Within r2SCAN+rVV10, a vacuum-separated HfO2 (101) slab containing 6 cation planes and constructed from the tetragonal structure (space group P42/nmc) (indexed on a 3.6 × 3.6 × 5.2 Å cell, bare, doped with 1 La for Hf and 1 F for O per 45 Å² cell, dopants in the second cation layer) (remark: not checked against measurements; the doped film is only metastable) is found to have a mean effective coordination number of La of 8.0, a mean bond length of La of 2.444 Å, a mean Bader charge of La of 2.16 e, a mean number of cations bound to F of 3, a mean bond length of F of 2.280 Å and a mean Bader charge of F of -0.81 e.

Within r2SCAN+rVV10, a slab model of the orthorhombic Pca21 Hf0.5Zr0.5O2 (001) surface (free-standing, 6 cation layers) (polar axis c, Hf and Zr in alternate planes, 1×2 cell, with 2 × (OH⁻ added on the positive face and H⁺ added on the negative face), doped with 2 La for Hf and 1 O vacancy per 53 Å² cell, dopants in the outermost cation layer at the polarization's positive face) (remark: not checked against measurements; includes a lasting rearrangement of the host) is found to have a mean effective coordination number of La of 6.2, a mean bond length of La of 2.460 Å, a mean Bader charge of La of 2.17 e, a shortest distance from La to La of 3.69 Å, a shortest distance from La to O vacancy of 2.23 Å and a mean change in the bond vectors far from the dopants of 0.02 Å.